| formula | symmetry | system | lab value | theory | remark | result |
|---|---|---|---|---|---|---|
| CdSe (cadmium selenide) | P4$_2$/mnm | (001) facet, 4.3 Å thick layer | CdSe (P63mc): electron affinity = 4.95 eV (approximate value) | HSEsol | - | E$_{vac}$ − E$_{CBM}$ 3.4 eV |
| Ca2Pt4GaSi3 | P-4m2 | neutral Pt-on-Si antisite (5-fold site), 40-atom cell | - | N12 | - | mean density of states in a window of roughly ±0.4 eV centred on E$_F$ 0.491 states/eV per atom |
| indium gallium aluminum antimonide InGa$_6$AlSb$_8$ | P1 | neutral indium antisite on the gallium site (site 6 of 6), relative to the pure elements, supercell of 32 atoms | - | DFT (r2SCAN) | - | energy of formation 0.0 eV |
| vanadium iridium germanide V$_6$IrGe | Pm-3 | aluminum at the germanium position, site fraction 1/4 | - | optB88-vdW | doubtful: it includes the strain energy of another functional's geometry | ΔE$_{sub}$ 0.3 eV |
| Ca2PtAu | P21/m | - | - | SCAN+rVV10 | doubtful: it includes the strain energy of another functional's geometry | formation energy from the elements -1.0 eV/atom |
| Ni-Cu-Zn compound Ni$_4$Cu$_3$Zn | I4/mmm | indium at the zinc position, site fraction 1/4 | - | DFT-PBEsol | - | ΔE$_{sub}$ 0.1 eV |
| HfPd2Au6 | - | (100) film, about 12 Å thick (on the ordered crystal's own axes), with Ag for the outermost Au | - | DFT-PBEsol | - | mean density of states in a window of roughly ±0.2 eV centred on E$_F$ 0.431 states/eV per atom |
| η-Ti3N2 | R-3m | O substituting for N, 1 in 14 | - | WC | doubtful: it includes the strain energy of another functional's geometry | ΔE$_{sub}$ -1.1 eV |